Calculated properties

MgCdZn<sub>3</sub>O<sub>5</sub>(101) (space group #14)
functional: r2SCAN
E<sub>surf</sub>: 0.9 J m-2